Computed values

* MnFe2PdNi2, (110) film, about 7 Å thick, with Co for the outermost Mn: GGA-PBEsol net magnetization 1.67 μB per atom
* Mn3Ge2 (space group R-3m): GGA-PBEsol net magnetization 0.61 μB per atom
* PtCo2CuRu4 (space group P4mm): GGA-PBEsol net magnetization 0.27 μB per atom
* PdFe2Cu2Ni2 (space group P-1): HISS net magnetization 1.23 μB per atom
* CLa6Sb2, (111) surface slab, ca. 12 Å thick, in the ordered crystal's own setting, outermost La sites occupied by Gd: HSE12s net magnetization 2.59 μB per atom
* Pd2SnTi, (100) surface slab, ~8 Å slab cut parallel to {110} of the tetragonal parent structure, with Rh occupying the outermost Pd sites: r²SCAN net magnetization 0.17 μB per atom
* Rh8V, (100) surface slab, ~8 Å thick ({110} of the parent cubic lattice), outermost Rh replaced by Co: GGA-PBEsol (remark: doubtful) net magnetization 0.75 μB per atom
* CsS3V, (100) surface slab, thickness t ≈ 10 Å (ordered-cell indices): r²SCAN net magnetization 0.20 μB per atom